Simulation summary

* Rh (Fm-3m, No. 225): RPBE (remark: not checked against measurements) formation energy of an Rh Frenkel pair (isolated vacancy and interstitial) 7.24 eV